DFT results

Task: estimate the LDA result for ZnIn₂Se₂S₂ in Cmm2, #35.
Answer: mean electron effective mass 0.14 electron masses

Q: What does BEEF-vdW give for Na2PtTe2 in Cmc21?
A: The mean electron effective mass is 0.44 electron masses.

Task: estimate the HSE06+D3 result for a sheet of AsS₂ in C2, #5 (2 ML).
Answer: mean electron effective mass 1.04 electron masses

Q: What does GGA-PBEsol give for Al4Se4TeS in Pmm2?
A: The mean electron effective mass is 0.31 electron masses.

Task: estimate the BLYP result for Sr2Sc2O5 in C2/m.
Answer: mean electron effective mass 0.96 electron masses

Q: What does vdW-DF2 give for a sheet of Pt₃NiO₈ in R-3m, #166 (2 ML)?
A: The mean electron effective mass is 2.72 electron masses.

Q: What does r2SCAN+D3(BJ) give for Al₂Sn₄O₁₁ in P-1, #2?
A: The mean electron effective mass is 0.30 electron masses.

Q: What does LDA give for K₂HgSeTe in P2₁/m, #11?
A: The mean electron effective mass is 0.16 electron masses.